{"formula": "interstitial O in amorphous InGaZnO4", "case": "at a site where it rests at charge 0 as a peroxide ion, with O bonded to Ga at 1.86 Å, Ga at 2.25 Å, and O bonded to Zn at 1.92 Å", "xc": "HISS", "remark": "a learned potential made the glass; not checked against measurements, and a related check on crystals missed; one site in one model; includes a lasting rearrangement of the glass", "(0/−2) level's depth below the conduction band minimum [eV]": 1.70, "(0/−2) level relative to the valence band maximum [eV]": 1.69}